Simulation summary

formula & system & theory & total charge on the outer waters from IAO population analysis [e] \\
\hline
[TeOF3(OH)2]⁻ in aqueous solution & octahedral, S = 0 & ωB97M-V/SMD//B3LYP-D4 with 12 explicit outer waters & -0.08 \\